Computed values

oxygen interstitial near the interface between orthorhombic Hf0.5Zr0.5O2(100) and amorphous SiO2, 0.4 Å into the orthorhombic Hf0.5Zr0.5O2 from interface 1, bonded to 1 Hf + 2 O at charge +2, bonded to 1 Hf + 1 Si + 1 Zr at charge -2
functional: TASK
remark: one site in one model; the defect moves or rebonds away from this site; its depth differs with its charge; the same calculation in HSE06 missed its lab check
transition level above valence band of orthorhombic Hf0.5Zr0.5O2 (+1/0): 0.79 eV

O vacancy near the o-Hf0.5Zr0.5O2(100)/a-Al2O3 interface, site in the amorphous Al2O3 film, 5.1 Å off interface 2, CN = 3 (Al)
functional: r2SCAN meta-GGA
remark: one site in one model; a metastable level in HSE06; the same calculation in HSE06 missed its lab check
transition level above valence band of orthorhombic Hf0.5Zr0.5O2 (+1/0): 2.47 eV